CaTiO3-based perovskite alloy with 4 Na on the Ca sublattice and 4 Nb on the Ti sublattice per 8 formula units, space group P1, single quasi-random configuration, relaxed stress-free cell
functional: r2SCAN+rVV10
remark: not checked against measurements
mean calcium–ligand distance: 2.459 Å
shortest Ca bond length: 2.307 Å
effective coordination number (ECN) of calcium: 7.8
largest Ca displacement magnitude u_max from ideal positions: 0.35 Å
mean sodium–ligand distance: 2.527 Å
shortest Na bond length: 2.313 Å

CaO:Be (rock salt, 1 Be_Ca in 16 f.u.), R3m phase, no external stress
functional: r2SCAN+rVV10
remark: not checked against measurements
mean calcium–ligand distance: 2.376 Å
shortest Ca bond length: 2.220 Å
effective coordination number (ECN) of calcium: 5.8
largest Ca displacement magnitude u_max from ideal positions: 0.14 Å
mean beryllium–ligand distance: 1.624 Å
shortest Be bond length: 1.624 Å